[WC] Cd2HgSTe2 (010) surface [Imm2], 4.5 Å film: ionization potential = 5.2 eV